Computed values

4H-SiC (space group P6₃mc), germanium–vacancy complex (GeSi–VC), 4H polytype, charge -1, spin 1/2, on the hexagonal site of C and the hexagonal site of Si, about C1 symmetry
functional: DFT-HSE06
spin population summed over all C atoms: 0.30 electrons
spin population summed over all Ge atoms: 0.09 electrons
spin population summed over all Si atoms: 0.61 electrons